Computed values

r²SCAN gives Al3B5N5As3 (P3m1) a ρ_calc of 4.066 g/cc, a ⟨d_NN⟩ of 1.784 angstrom, a lattice constant a of 2.965 angstrom and a lattice parameter c of 23.05 angstrom.
HSE predicts that magnesium mercury cadmium selenide (Mg2HgCdSe4) (P3m1, #156) has a ρ_calc of 5.064 g/cc, a ⟨d_NN⟩ of 2.604 angstrom, a lattice constant a of 4.294 angstrom, a lattice parameter c of 13.91 angstrom and an average Se-site bond length (4 nearest neighbors) of 2.624 angstrom.
r²SCAN+D3(BJ) gives C30H16N9 (P-1, #2) (at 2 GPa) a ρ_calc of 1.546 g/cc, a ⟨d_NN⟩ of 1.155 angstrom, a d_min(N–first shell) of 1.158 angstrom, a longest N bond length in the first coordination shell of 1.471 angstrom and a volume change of -11.91 %.
GGA-PBEsol gives Ni2Co3Pd2 intermetallic (C2/m, #12) a ρ_calc of 10.24 g/cc, a ⟨d_NN⟩ of 2.451 angstrom, a lattice constant a of 8.093 angstrom, a b-axis length of 3.624 angstrom, a lattice parameter c of 5.659 angstrom and a conventional unit cell angle β of 97.94 degrees.
r²SCAN predicts that ZrSn3S7Se (R3m) has a ρ_calc of 4.284 g/cc, a ⟨d_NN⟩ of 2.593 angstrom, a lattice constant a of 7.458 angstrom, a lattice parameter c of 18.12 angstrom and an average Zr-site bond length (6 nearest neighbors) of 2.594 angstrom.
r²SCAN gives ZrCu8 intermetallic (I4/mmm, #139) a ρ_calc of 8.628 g/cc, a ⟨d_NN⟩ of 2.517 angstrom, a lattice constant a of 7.872 angstrom, a lattice parameter c of 3.725 angstrom and an average Cu-site bond length (12 nearest neighbors) of 2.620 angstrom.
r²SCAN+D3(BJ) gives HfPt2Se3Te3 (P31m, #157) a ρ_calc of 8.264 g/cc, a ⟨d_NN⟩ of 2.612 angstrom, a lattice constant a of 6.552 angstrom, a lattice parameter c of 6.423 angstrom and an average Hf-site bond length (3 nearest neighbors) of 2.597 angstrom.
r²SCAN predicts that HgBiAsSe (R3m) has a ρ_calc of 7.096 g/cc, a ⟨d_NN⟩ of 2.702 angstrom, a lattice constant a of 4.253 angstrom, a lattice parameter c of 25.25 angstrom and an average Bi-site bond length (4 nearest neighbors) of 2.955 angstrom.